We ran r2SCAN meta-GGA on Ni4CoSi [Amm2] and found that its crystallographic density Dx is 8.45 g/cm^3, its E_coh per atom is 4.88 eV atom⁻¹ and its density of states at the Fermi level is 0.604 per eV per atom.
When RhCoLiSb [P4/nmm] is calculated with r2SCAN meta-GGA, the E_f is -0.32 eV atom⁻¹.
We ran r2SCAN meta-GGA on Sm2O3 [R-3] (remark: 4f moments left out) and found that its net magnetization is 0.00 Bohr magnetons per atom.
We ran r2SCAN+U on WTiO4 [I41md] and found that its calculated smallest direct gap is 0.69 eV.
When RbF3 [R-3m] is calculated with r2SCAN meta-GGA, the crystallographic density Dx is 2.45 g/cm^3, the energy relative to competing phases is 43 meV/atom and the E_coh per atom is 2.36 eV atom⁻¹.
When PtPdFe2 [P4/mmm] is calculated with r2SCAN meta-GGA, the crystallographic density Dx is 12.43 g/cm^3, the energy relative to competing phases is 1 meV/atom, the E_coh per atom is 5.02 eV atom⁻¹ and the density of states at the Fermi level is 0.61 per eV per atom.
We ran r2SCAN meta-GGA on CsCl-type RhZr and found that its crystallographic density Dx is 9.13 g/cm^3, its energy relative to competing phases is 77 meV/atom, its E_coh per atom is 6.36 eV atom⁻¹ and its density of states at the Fermi level is 0.93 per eV per atom.
When Li2SiF6 [P312] is calculated with DD-r2SCANH, the calculated energy gap is 15.60 eV.